{"compound": "low-density amorphous InGaZnO4 (4.75 g/cm³)", "system": "Ga atom (bonded to 4 O; 2.04 Å from the defect) at an O vacancy (charge +2; the missing O was bonded to 2 In and 1 Ga; nearest metals Ga at 2.0 Å, In at 2.4 Å, Zn at 2.8 Å, Ga at 2.8 Å and In at 2.8 Å)", "method": "HSE06 on r²SCAN geometries", "remark": "such values missed their lab check; a learned potential made the glass; includes a lasting rearrangement of the glass", "C_Q(⁷¹Ga) [MHz]": -10.5}
{"compound": "an adlayer of SiH3 on W(110)", "system": "1.14 nm² cell", "method": "optB88-vdW//rev-vdW-DF2", "remark": "lies above a mixture of thinner and denser layers in rev-vdW-DF2", "mean reaction energy per adsorbate for forming the adlayer from SiH4(g) and H2(g), at 1.8 nm⁻² [eV]": -2.21, "mean reaction energy per adsorbate for forming the adlayer from SiH4(g) and H2(g), at 2.6 nm⁻² [eV]": -2.20}
{"compound": "germanium substituting for indium together with added hydrogen near the amorphous HfO2/amorphous In3GaZn2O8 interface", "system": "3.3 Å into the amorphous In3GaZn2O8 from interface 1", "method": "HISS", "remark": "one site in one model; a metastable level in HSE06; the same calculation in HSE06 missed its lab check", "Fermi level above the amorphous In3GaZn2O8 VBM at which charge states +1 and 0 have equal formation energy [eV]": 2.17}
{"compound": "c-silicon", "system": "Ca hopping between interstitial positions, path: the lowest for long-range travel, charge +2", "method": "hybrid DFT (HSE06)", "remark": "the same calculation in r2SCAN missed its lab check", "lowest principal value of the elastic dipole difference, saddle point minus orientation-averaged ground state (positive = expansive) [eV]": -9.4, "middle eigenvalue of ΔP = P_saddle − ⟨P_ground state⟩, with ⟨ ⟩ the average over orientations (positive for lattice expansion) [eV]": 8.0, "largest principal value of the saddle-point elastic dipole tensor relative to the orientationally averaged ground-state dipole tensor (positive for lattice expansion) [eV]": 8.0}
{"compound": "α-cristobalite SiO2(101) with 4.9 single silanols per nm²", "system": "reaction O-TaCl4* + ZnEt2 → O-TaEtCl3* + ZnEtCl (ligand swap with a co-reactant; following O-H* + TaCl5 → O-TaCl4* + HCl; the grafted Ta is bonded to one O and one OH of the surface), 1.63 nm² cell", "method": "HSE06-D3(BJ)//r²SCAN+rVV10", "remark": "not checked against measurements; no saddle was found; the barrier from the intact adsorbed state is unknown", "overall energy barrier including desorption (largest rise from any state to a later one) [eV]": 0.79}
{"compound": "free-standing (111) slab of polar orthorhombic (Pca21) HfO2 with 8 cation layers", "system": "polar axis c, in-plane lattice relaxed, with areas as cut, bare", "method": "r²SCAN+rVV10", "remark": "this method missed its lab check", "relaxation of the metal-layer spacing d_7,8 compared with the bulk crystal (first layer on the positive side of the polarization) [%]": 0.8}
{"compound": "gaseous ZrH(NHMe)3⁻", "system": "doublet, anion of: hydridotris(methylamido)zirconium", "method": "ωB97X-D3(BJ)", "remark": "the ion is at best metastable", "largest N–Zr–N bond angle [°]": 122}
{"compound": "H⁺ fragment ion production via e⁻ + RuH(CO)4 → Ru(CO)4 + H⁺ + 2e⁻ in the gas phase", "method": "r²SCAN-D4//ωB97X-D3(BJ)", "remark": "not checked against measurements", "thermodynamic energy threshold E_thr at 0 K [eV]": 15.96}
{"compound": "isolated neutral S–Cs diatomic system", "system": "lowest electronic state found, head-on collision, by centre-of-mass energy", "method": "scalar-relativistic CCSD(T)", "remark": "not checked against measurements", "apsis of the collision at 1000 eV [Å]": 0.587}
{"compound": "hexafluoroacetylacetone (enol) adsorbed on bare monoclinic WO3(001)", "system": "coverage 0.92 per nm², intact", "method": "RPBE-D3//r²SCAN+rVV10", "remark": "not checked against measurements", "adsorption energy (negative if bound) [eV]": -0.55}
{"compound": "the gas-phase dissociative ionization e⁻ + AlF2I → AlF2 + I⁺ + 2 e⁻", "method": "B2GP-PLYP-D3(BJ)//ωB97X-D3(BJ)", "remark": "not checked against measurements", "thermodynamic energy threshold E_thr at 0 K [eV]": 13.72}
{"compound": "RuCp2 adsorbed on Ru(10-15) precovered with 1.8 (Cp) per nm²", "system": "1.69 nm² cell", "method": "rev-vdW-DF2", "shortest ruthenium-ruthenium bond from adsorbate to surface [Å]": 2.66, "shortest adsorbate-to-substrate C–Ru bond distance [Å]": 2.14, "shortest adsorbate-to-substrate H–Ru bond distance [Å]": 1.89, "length of the longest Ru-C bond within the adsorbed species [Å]": 2.27, "maximum C–C bond distance in the adsorbate [Å]": 1.48, "carbon–hydrogen bond length in the adsorbate [Å]": 1.17}
{"compound": "amorphous In-Ga-Zn-O (In:Ga:Zn = 2:2:1)", "system": "O atom (of a hydroxyl; neighbours In at 2.08 Å (which has 5 O), In at 2.26 Å (6 O), In at 2.59 Å (5 O); H at 0.986 Å; 0.99 Å from the defect) at interstitial H (charge -1; as a hydroxyl; nearest metals In at 2.6 Å, In at 2.6 Å, In at 2.7 Å, Ga at 2.8 Å and In at 2.8 Å)", "method": "DFT (r2SCAN)", "remark": "such values missed their lab check; a learned potential made the glass; it may ionize in a larger cell; metals trap two of the electrons, and in HSE06 such forms are almost never as stable as charge +1", "oxygen-17 quadrupolar coupling C_Q [MHz]": -5.04, "EFG asymmetry parameter η": 0.79}
{"compound": "amorphous In-Ga-Zn-O (In:Ga:Zn = 4:1:1)", "system": "In atom (bonded to 6 O; 3.98 Å from the defect) at an O vacancy holding one H (charge +1; as H on metal; the missing O was bonded to 2 In and 1 Ga; nearest metals In at 2.0 Å, In at 2.2 Å, Ga at 2.9 Å, In at 3.3 Å and In at 3.9 Å)", "method": "HSE06 on r²SCAN geometries", "remark": "such values missed their lab check, which had only other elements; a learned potential made the glass; includes a lasting rearrangement of the glass", "¹¹⁵In NMR quadrupolar coupling parameter C_Q [MHz]": 255}
{"compound": "wurtzite GaN", "space_group": "P63mc", "system": "Sn on Ga's site", "method": "r²SCAN with HSE06 band edges + a hydrogenic model with r²SCAN's band mass", "remark": "the host's gap may be too narrow; this method missed its lab check", "trap level Et − Ev (+1/0) [eV]": 3.19, "trap depth Ec − Et (+1/0) [eV]": 0.03}
{"compound": "hydrogenated amorphous silicon carbonitride (SiCN:H) with 21% H (modelled as Si46N32C26H28)", "system": "reaction Si-C + HF → Si-F + H-C of one molecule with one Si-C bond, at one 1.91 Å bond picked as typical, with the attacked Si bonded to 2 N and 2 C, and the leaving C to 4 Si at angles of 98°, 118° and 137° to the bond, with the molecule beside it, before it reacts", "method": "r²SCAN+rVV10", "remark": "the glass is a bond-switching model", "distance of the departing carbon atom from the attacked silicon atom [Å]": 1.95, "Si–F_mol distance at the attacked Si [Å]": 2.98, "interatomic distance between the reacting molecule's F and the migrating H [Å]": 0.97, "distance between the leaving C and the transferred H [Å]": 1.76}
{"compound": "free-standing (001) slab of polar orthorhombic (Pca21) ZrO2 with 4 cation layers", "system": "polar axis c, 1×2 cell, with 1 × (O²⁻ added on the positive face and O²⁻ taken off on the negative face) per 53 Å² cell", "method": "HSE06 on r²SCAN+rVV10 geometries", "remark": "this method missed its lab check; it may have no barrier to the lower form; only metastable; the k-mesh can miss a band edge", "ionisation energy I from bulk Ev at the surface with positive bound charge [eV]": 7.78, "ionization energy from the bulk VBM at the negative polar surface [eV]": 8.67}
{"compound": "sphalerite-type AlN with B occupying 20.8% of the cation sublattice", "system": "stress-free, one quasi-random Al38B10N48 cell", "method": "r²SCAN+rVV10", "ECN of Al": 4.0, "average first-shell bond length of Al [Å]": 1.874, "ECN of B": 3.8, "average first-shell bond length of B [Å]": 1.641, "ECN of N": 3.6, "average first-shell bond length of N [Å]": 1.795}
{"compound": "gas-phase reaction TiCl3(NEtMe) → TiCl2(NEtMe) + Cl", "method": "ωB97M-V//PBE0-D3(BJ)", "bond dissociation enthalpy at 298 K [kJ/mol]": 386.7, "reaction Gibbs energy, ΔrG, at T = 298 K and p = 1 bar [kJ/mol]": 344, "reaction Gibbs energy, ΔrG, at T = 500 K and p = 1 bar [kJ/mol]": 314, "reaction Gibbs energy, ΔrG, at T = 700 K and p = 1 bar [kJ/mol]": 285}
{"compound": "4H-silicon carbide", "space_group": "P63mc, No. 186", "system": "substitutional Mo impurity at the Si site, 4H polytype, quasi-cubic (k) Si site, charge +2, no free-carrier scattering, averaged over directions", "method": "r²SCAN + T-matrix and Boltzmann transport", "remark": "this method missed its lab check on dopants that give free carriers; the defect's scattering is probably a little low", "lattice thermal conductivity (LTC) with 1 × 10^17 defects/cm^3 at room temperature [W/(m·K)]": 426, "lattice thermal conductivity at room temperature for a defect concentration of 1 × 10¹⁸ cm⁻³ [W/(m·K)]": 406, "lattice thermal conductivity at room temperature for a defect concentration of 1 × 10¹⁹ cm⁻³ [W/(m·K)]": 317, "lattice thermal conductivity at room temperature for a defect concentration of 1 × 10²⁰ cm⁻³ [W/(m·K)]": 167}
{"compound": "gaseous HfCp(NH2)3", "system": "name: triamido(cyclopentadienyl)hafnium", "method": "binary-encounter-Bethe (BEB) theory on Hartree-Fock orbitals with an ωB97M-V threshold", "remark": "not checked against measurements; Hartree-Fock's electronic state may differ from DFT's", "σ_ion (total, electron impact, 70 eV) [Å²]": 22.6, "σ_ion (total, electron impact, 100 eV) [Å²]": 22.1, "σ_ion (total, electron impact, 200 eV) [Å²]": 17.6, "σ_ion (total, electron impact, 500 eV) [Å²]": 10.4, "σ_ion (total, electron impact, 1000 eV) [Å²]": 6.33}
{"compound": "amorphous In-Ga-Zn-O (In:Ga:Zn = 3:1:1)", "system": "Ga atom (bonded to 4 O; to 5 O without the defect; 2.42 Å from the defect) at an O vacancy (charge 0; the missing O was bonded to 1 In and 2 Ga; nearest metals Ga at 1.6 Å, In at 1.7 Å, Ga at 2.4 Å, Zn at 2.6 Å and In at 3.4 Å)", "method": "HSE06 on r²SCAN geometries", "remark": "such values missed their lab check; a learned potential made the glass", "C_Q(⁷¹Ga) [MHz]": -12.3}
{"compound": "gas-phase conversion of SiF4 to SiH3SiF3 via silylation by Si2H6 with release of SiH3F", "method": "PW6B95-D3(BJ)//ωB97X-D3(BJ)", "remark": "not checked against measurements", "enthalpy of reaction at 298 K [kJ/mol]": 27.4}
{"compound": "a-Al2O3 with F coverage of 7.2 nm⁻²", "system": "surface Al atom (bonded to F and 2 O, and to Cl of the adsorbate; 1.0 Å below the adsorbate-free surface's top heavy atom) beside intact adsorbed TaCl5, coverage 0.90 per nm²", "method": "r²SCAN+rVV10", "remark": "one small patch, and a learned potential made the glass; the surface is metastable, as it has a lower form; a bond of the surface opens", "interatomic distance between bonded Al and F atoms [Å]": 1.64, "shortest Al–O bond length [Å]": 1.74, "longest Al–O bond [Å]": 1.80, "bond length between surface Al and adsorbate Cl [Å]": 2.19}
{"compound": "bare, unpassivated (001) surface of the C54 polymorph of TiSi2", "system": "F atom (bonded to Si and Ti of the surface) of reacted WF6 (split into F4W (on Si and Ti), F (on Si and Ti) and F (on Ti)), coverage 0.64 per nm²", "method": "PBEsol ΔSCF on r²SCAN+rVV10 geometries", "remark": "not checked against measurements; the thin slab distorts; the surface is metastable, as it has a lower form; other products may be lower", "F 1s CLS vs. W-bonded F in gas-phase WF6 (WF of the adsorbate-free surface added) [eV]": -3.67}
{"compound": "gas-phase reaction PbF3 → PbF2 + F", "method": "ωB97M-V//PBE0-D3(BJ)", "bond dissociation enthalpy at 298 K [kJ/mol]": 143.3, "reaction Gibbs energy, ΔrG, at T = 298 K and p = 1 bar [kJ/mol]": 108, "reaction Gibbs energy, ΔrG, at T = 500 K and p = 1 bar [kJ/mol]": 83, "reaction Gibbs energy, ΔrG, at T = 700 K and p = 1 bar [kJ/mol]": 58}
{"compound": "bare Ir(111)", "system": "reaction BuSH → SBu* + H* (by S-H scission; BuSH = butanethiol), 1.02 nm² cell", "method": "rev-vdW-DF2//r²SCAN+rVV10", "remark": "r2SCAN+rVV10 missed its lab check on barriers", "reaction barrier from the adsorbed state [eV]": 0.24, "transition-state energy referenced to the reactants at infinite separation [eV]": -1.41}
{"compound": "reaction of Sn(OH)2F–OSn(OH)3 (model compound for SnO2) with HF and the H3O⁺ ion that cleaves the Sn–O linkage in water", "system": "3 further explicit waters, etchant at 1 mol/L, its parts already together, a path on which the metal first binds the new group", "method": "r²SCAN-D4/SMD//B3LYP-D4", "remark": "this method missed its lab check; in ωB97M-V/SMD it lies below a neighboring minimum, so is no barrier from that side; includes the metal's uptake of water; the metal may hold too few waters; forms with a further bridge, which can be much lower, were left out", "free energy of the second transition state (2 hydrogen transfers) with respect to the isolated reactants at 25 °C [kJ/mol]": -116.0}
{"compound": "isolated neutral In–Os diatomic system", "system": "lowest electronic state found, classical scattering by the repulsive part of the potential, by centre-of-mass energy", "method": "scalar-relativistic CCSD(T)", "remark": "not checked against measurements; less sure, as one determinant describes the pair poorly", "diffusion cross-section Q⁽¹⁾ at E = 100 eV [Å²]": 5.56, "diffusion cross-section Q⁽¹⁾ at E = 300 eV [Å²]": 3.61}
{"compound": "aqueous-phase Si–O bond scission in the SiO2 cluster model Si(OSiH3)(OH)2-OSiH3 by HF in the presence of H3PO4", "system": "3 further explicit waters, etchant at 1 mol/L, its parts already together, associative path", "method": "r²SCAN-D4/SMD//B3LYP-D4", "remark": "this method missed its lab check; the change with temperature is unreliable", "base-10 logarithm of the per-bond Eyring rate in s⁻¹ at 80 °C and a pre-associated etchant concentration of 1 mol L⁻¹": 3.1, "base-10 logarithm of the per-bond Eyring rate in s⁻¹ at 160 °C and a pre-associated etchant concentration of 1 mol L⁻¹": 2.8}
{"compound": "fluorite-type PtAl2", "space_group": "Fm-3m", "system": "(110) top surface, current along [1-10], single crystal with fully diffuse surfaces", "method": "r²SCAN + a Boltzmann size-effect model", "remark": "not checked against measurements; its bulk resistivity comes from a calculation that missed its lab check", "ρ(295 K) of a square wire, w = h = 5 nm [μΩ·cm]": 23.7, "ρ(295 K) of a square wire, w = h = 10 nm [μΩ·cm]": 15.0, "ρ(295 K) of a square wire, w = h = 20 nm [μΩ·cm]": 10.7}
{"compound": "titanium mononitride (TiN)", "space_group": "Fm-3m, No. 225", "system": "interstitial Cl, most stable site, Cl taken from HCl with release of H2", "method": "PBEsol on rescaled r²SCAN geometries", "remark": "not checked against measurements; the small cell strains the interstitial, raising its energy", "heat of solution without zero-point correction [eV]": 9.13, "zero-point-corrected dissolution energy (zero-point term from r²SCAN) [eV]": 9.14}